Simulation summary

1. magnesium oxide in Fm-3m, Na(i), q = +1: hybrid DFT (HSE06) separation between the sodium atom and each of its 4 nearest oxygen atoms 1.95 Å, spring constant along the Na–O axis for each of the 4 nearest O atoms 12.1 eV/Å², separation between the sodium atom and each of its 4 nearest magnesium atoms 2.16 Å, spring constant along the Na–Mg axis for each of the 4 nearest Mg atoms 6.1 eV/Å²